Simulation summary

1. cyclo-CCCH2CH2CCHCH2CH adsorbed on Ir(100): rev-vdW-DF2 (remark: this method missed its lab check) formation energy w.r.t. CH4(g) + H2(g) 6.25 eV
2. HCO* on Rh(111) with C5H5 preadsorbed at 1.3 nm⁻², 1.57 nm² cell: r2SCAN+rVV10//rev-vdW-DF2 (remark: the same calculation in rev-vdW-DF2 missed its lab check on clean surfaces; the slab's lower magnetic state isn't used) formation energy referenced to gas-phase CH4, H2O and H2 1.20 eV